Calculated properties

When Ga8P7Sb [I-42m] (-1.6% biaxial strain parallel to (001)) is calculated with HSE06, the calculated band gap is 1.77 eV.